Q: What does r²SCAN+rVV10 give for a Si atom (in H6NSi2; bonded to 3 H and N; one of 2 alike) of reacted trisilylamine (split into H6NSi2 (on Hf) and SiH3 (on O)) on fluorinated monoclinic HfO2(001), with 7.6 bridging F per nm² (coverage 0.95 per nm²) (remark: one of several forms of this termination; the surface is metastable, as it has a lower form; other products may be lower)?
A: The shortest Si–H bond length is 1.48 Å, the distance from Si to its farthest bonded H neighbor is 1.50 Å, the bond length d(Si-N) is 1.73 Å and the z coordinate relative to the highest non-hydrogen atom of the slab without adsorbate is 1.8 Å.

Task: estimate the DD-r²SCAN result for the Cu_In defect in zincblende InP (spin-polarized, total moment 1 μB at charge state -1 and 0 μB at charge state -2) (remark: such barriers missed their lab check, and real ones can be far lower).
Answer: classical electron-capture energy barrier from the crossing of the configuration-coordinate curves, initial charge -1 0.71 eV, ΔE_b for e⁻ capture (Marcus), initial charge state -1 0.80 eV and non-radiative hole-capture barrier by Marcus theory, starting from charge state -2 0.84 eV

Task: estimate the r²SCAN on HSE06 geometries result for a S_C-Ti_Si pair in 4H-SiC (4H polytype, charge 0, spin 1, on the quasi-cubic site of C and the quasi-cubic site of Si, about C3v symmetry, nucleus: S with 3 Si at 2.16 to 2.17 Å and 1 Ti at 2.31 Å, part of the defect, 2.31 Å from the atom with the most spin) (remark: the isotropic part lacks core polarization).
Answer: isotropic ³³S hyperfine constant -13.3 MHz and ³³S anisotropic hf interaction constant b (A_parallel = a_iso + 2b) -0.09 MHz

Task: estimate the HSE result for interstitial Ga near the interface of amorphous SiO2 on amorphous InGaZnO4 (model 2) (depth 0.9 Å in amorphous InGaZnO4 measured from interface 2, bonds to 5 O in the +3 charge state and to 3 O and 1 Si in the +1 state) (remark: one site in one model; shallow levels aren't counted).
Answer: charge state stable throughout the band gap of amorphous InGaZnO4 3 e

Task: estimate the RPBE//rev-vdW-DF2 result for the decomposition of adsorbed Ta(NH2)F5 to adsorbed Ta(NH2)F4 and adsorbed F on the nitrogen-terminated (10-11) face of ε-TaN (remark: a bond is so stretched that an adsorbate may be little more than its pieces; the top lies below the separated reactants or products).
Answer: forward barrier E_a,fwd, referenced to the adsorbed reactant -0.01 eV

Task: estimate the HSE06 (relaxed in HSE06) result for substitutional F on the O site in amorphous In-Zn-O (In:Zn = 2:1) (at an O position whose bonds to In were 2.07, 2.15, 2.23 and 2.52 Å long before the defect was created) (remark: a learned potential made the glass; not checked against measurements; one site in one model).
Answer: Fermi level, counted upwards from the conduction band minimum, at which the ion takes two electrons and parts into a neutral O vacancy and a distant ion (charge +1) 0.57 eV

Q: What does rev-vdW-DF2 give for N absorbed interstitially beneath the Si/Ti mixed-terminated (131) surface of C54-type TiSi2 (axes a < b < c, the most weakly bound atom of an adsorbed layer of 9.5 N atoms/nm² (7 per cell), with the others left on the surface, most stable site up to 2.15 Å deep) (remark: the layer reconstructs the surface, and other reconstructions may be lower)?
A: The h_N above the clean-surface top atomic plane is -0.34 Å, the shortest d(N–Si) is 1.76 Å, the shortest d(N–Ti) is 2.07 Å, the distance from N to its nearest N neighbor in the adlayer is 2.69 Å and the AIM atomic charge q_N is -2.02 e.

Q: What does rev-vdW-DF2 give for solid Fe(C9H10BN6)2 (C9H10BN6 has SMILES c1cnn([BH-](n2cccn2)n2cccn2)c1) (molecular solid, P21/c, 4 f.u. per primitive cell)?
A: The calculated density is 1.541 g/cm^3 and the lattice parameter along the unique axis is 16.657 Å.

Task: estimate the HSE result for N on O's site next to interstitial Cu in α-Al2O3 (R-3c) (charge -1, spin 1/2, about C1 symmetry, nucleus: O with 3 Al at 1.82 to 1.88 Å and 1 Cu at 2.01 Å, 2.53 Å from the atom with the most spin) (remark: this charge is never the stable one).
Answer: p-projected spin magnetization within the atom's PAW sphere 0.085 electrons

Task: estimate the r²SCAN+rVV10 result for a C atom (bonded to H, 2 C and Mg; one of 3 alike) of intact adsorbed MgCp2 on bare (-111) surface of monoclinic ZrO2 (surface coverage 0.75 nm⁻²) (remark: partly dissociated, with a bond stretched by over 18%).
Answer: bond length d(C-H) 1.08 Å, minimum C–C bond length 1.40 Å, d_max(C–C) 1.43 Å, bond length d(C-Mg) 2.35 Å and z coordinate relative to the highest non-hydrogen atom of the slab without adsorbate 2.4 Å

Task: estimate the GGA-PBEsol result for the band of the O-H stretch of hydrogen-bonded OH bonded to Hf (one mode per cell) at the reacting site after the step O-Hf(C5H5)(NMe2)(OH)* + H2O → O-Hf(C5H5)(OH)2* + HNMe2 (earlier: HfCp(NMe2)3 binds at O-H and loses NMe2 as HNMe2, then H2O replaces the grafted group's NMe2 with OH, releasing HNMe2) on α-cristobalite SiO2(101) with a single-silanol density of 4.9 nm⁻² (in-plane cell area of 1.6 nm²) (remark: not checked against measurements; the product may have lower forms).
Answer: infrared intensity I_⊥ (per cell, field perpendicular to the surface plane) 130 km/mol

Q: What does optB86b-vdW on r²SCAN geometries give for the Os_i defect in Ta2AlC (#194) (remark: not checked against measurements)?
A: The dissolution energy of Os, referenced to bulk Os is 1.69 eV.